DFT results

[r²SCAN] ordered AlAs₀.₇₅Sb₀.₂₅ (R3m): wavenumber of the lowest-lying optical phonon at the Brillouin zone centre (negative if imaginary) = 52.06 cm^-1